Computed values

compound  symmetry  theory  remark  net spin moment [μ_B/atom]
Ba2CaO3  P-3m1  r2SCAN  -  0.00
La3ZnAlS7  P63, hexagonal  r2SCAN+rVV10  -  0.00
Cs3Al2H3F6  R-3c, rhombohedral  r2SCAN+rVV10  -  0.00
TaCu3Po4  P-43m  r2SCAN  -  0.00
ScCoSi2  P63/mmc, hexagonal  r2SCAN  -  0.00
Pt3Ga5Ge  P3m1  r2SCAN  -  0.00
LiPt  P-6m2  r2SCAN+D4  -  0.00
MnFe5Si4  Cmcm, orthorhombic  r2SCAN  -  1.29
NaMgPO4  Pnma, orthorhombic  r2SCAN  -  0.00
KSn2I4Cl  Cmcm  r2SCAN  -  0.00
BaLaCuO2(BO3)  P4bm, tetragonal  r2SCAN  -  0.00
TiRh3In2  Cmmm, orthorhombic  r2SCAN  -  0.00
MgBeH4  Pnma, orthorhombic  r2SCAN  -  0.00
Mg2Ir2Zn  Immm  r2SCAN  the magnetic order is undecided  0.00
KNbO3  Amm2  r2SCAN  -  0.00
GaAsO4  I-4, tetragonal  HSEsol  -  0.00
TiNb2S6  P-3m1  vdW-DF3-opt2  -  0.00
K2Ba5Nb8O26  Cm, monoclinic  r2SCAN  -  0.00
RuB2  C2/m, monoclinic  r2SCAN  -  0.00
Ca2AgAsSe  P-6m2, hexagonal  r2SCAN  -  0.00
TaGa2Si  I4/mmm, tetragonal  r2SCAN  -  0.00
MnSiAsSe  I4/m, tetragonal  r2SCAN  -  0.00
Ni9Cu3O  P-31m, trigonal  r2SCAN  -  0.00
IrGe  Pnma, orthorhombic  r2SCAN  -  0.00
Bi23IrO36  P1, triclinic  r2SCAN  -  0.00
Ba3Ge2Se2  P2/c, monoclinic  r2SCAN  -  0.00
Zr5AgHg2  P42/mcm, tetragonal  r2SCAN  -  0.00
Mo2SeS3  Pnma, orthorhombic  r2SCAN  -  0.00
NiFe2AsTe2  Cmcm  r2SCAN  -  0.00
K2AsP2  Fmmm, orthorhombic  r2SCAN+rVV10  -  0.00
Ga8Al8GeSi3Sb8Te4  P222, orthorhombic  r2SCAN+rVV10  -  0.00
Fe3Rh4Al  Im-3m  r2SCAN  -  1.67